Simulation summary

| formula | space group | system | method | remark | result |
|---|---|---|---|---|---|
| Y-Ru-Al compound YRuAl11 | P-1, No. 2 | N(i)^{×}, 26-atom cell | HSEsol+SOC | - | near-Fermi-level density of states (DOS, window half-width ≈ 0.4 eV) 0.314 states/eV per atom |
| La8Al2Ge | C2/m | (010) surface, 7.8 Å film | HSEsol | doubtful: it includes the strain energy of another functional's geometry | surface energy γ 0.91 J/m2 |
| ErPd2In | Fm-3m | - | WC | - | near-Fermi-level density of states (DOS, window half-width ≈ 0.2 eV) 4.614 states/eV per atom; mean carrier speed at the Fermi energy 0.877 10⁵ m/s; spin polarization near the Fermi level -88.61 %; highest spin moment of any atom 2.544 μ_B |
| Ge2SSb4Te7 | Cm, No. 8 | V(Te)^{×} (site 4 of 7), 42-atom cell, from the pure elements | MS-PBEl | doubtful: it includes the strain energy of another functional's geometry | formation energy E_f 1.44 eV |